Simulation summary

[SevenNet-0 (machine-learned potential)] CoFe (100) (Cmmm), 5.6 Å film: surface energy = 2.66 J/m2
[PET-OMat-S (machine-learned potential)] HfNbO4 (100) (Pmmn), 5.4 Å film: surface energy = 1.29 J/m2
[PBEsol] alpha-quartz SiO2 (P3221), (0001) surface, 12.7 Å film: surface energy = 2.38 J/m2 [lab value: SiO2 (quartz, P3121): mean surface energy 0.78 J/m² (powder)]
[PET-OMAD-S (machine-learned potential)] LiZnSb (11-20) (P63mc), 4.3 Å film: surface energy = 0.58 J/m2
[LDA] SC16 GaAs (110), 9.7 Å film: surface energy = 0.83 J/m2 [lab value: GaAs (F-43m): surface energy 0.87 J/m² ((110) face, fracture energy, fracture experiments)]
[PET-OMAD-S (machine-learned potential)] SnSe2 (001) (Fd-3m), 5.5 Å film: surface energy = 0.30 J/m2
[PBEsol] BaAlSiH (11-20) (P3m1), 8.6 Å film: surface energy = 0.93 J/m2
[TPSS] TiGeO4 (001) (P21/c), 9.8 Å film (remark: doubtful: it includes the strain energy of another functional's geometry): surface energy = 1.09 J/m2
[PBE] ordered GaAs0.8Sb0.2 (100) (Imm2), 8.1 Å film (remark: doubtful: it includes the strain energy of another functional's geometry): surface energy = 0.51 J/m2
[MACE-MPA-0 (machine-learned potential)] W2TiVO8 (010) (Cmmm), 10.3 Å film: surface energy = 0.56 J/m2
[PBEsol] B20 MnSi (001), 9.0 Å film: surface energy = 2.45 J/m2
[revPBE+D3(BJ)] ordered InP0.5Sb0.5 (11-20) (P3m1), 6.7 Å film (remark: doubtful: it includes the strain energy of another functional's geometry): surface energy = 0.64 J/m2
[PBE] BN (110) (F-43m), 5.1 Å film: surface energy = 2.66 J/m2
[PBE] BaFe2PAs (100) (I4mm), 5.8 Å film (remark: doubtful): surface energy = 1.37 J/m2
[r²SCAN] Pb6SeS5 (C2/m), (010) surface, 6.4 Å film (remark: doubtful: it includes the strain energy of another functional's geometry): surface energy = 0.68 J/m2
[PBEsol] ordered GaP0.2As0.8 (11-20) (R3m), 4.0 Å film: surface energy = 0.57 J/m2
[PBE] rutile VO2 (100), 6.8 Å film (remark: doubtful: it includes the strain energy of another functional's geometry): surface energy = 0.64 J/m2
[PBE] Sr2Ag2AsPb (P-6m2), (11-20) surface, 4.7 Å film: surface energy = 0.59 J/m2
[PBE] B1 SiC (001), 4.1 Å film: surface energy = 1.39 J/m2 [lab value: SiC (hexagonal, P63mc): mean surface energy 3 J/m²]
[r²SCAN] Ag2Al5 (11-20) (R-3m), 4.3 Å film (remark: doubtful: it includes the strain energy of another functional's geometry): surface energy = 1.01 J/m2
[LAK] NaNCO (R3m), (11-20) surface, 3.5 Å film (remark: doubtful: it includes the strain energy of another functional's geometry): surface energy = 0.30 J/m2
[r2SCAN+D3(BJ)] cubic HgTe (110) (F-43m), 11.5 Å film (remark: doubtful: it includes the strain energy of another functional's geometry): surface energy = 0.28 J/m2
[PBE] beta-Ge3N4 (0001), 7.7 Å film (remark: doubtful: it includes the strain energy of another functional's geometry): surface energy = 1.93 J/m2
[PET-MAD-S 1.6 (machine-learned potential)] LaPd2Ge2 (100) (I4/mmm), 6.6 Å film: surface energy = 1.26 J/m2